formula & case & theory & transition-state interatomic distance of the N–H bond made in the reaction [Å] & TS bond length of the N–H bond that is cleaved [Å] & lower bound on the TS imaginary frequency [1/cm] \\
\hline
H-terminated InN(000-1) & reaction NH2(g) + H* → NH3(g) (abstraction by a radical) at a surface N atom, H-covered to 0.75 monolayer, 1.30 nm² periodic surface cell & r2SCAN+rVV10 & 1.27 & 1.24 & 1470 \\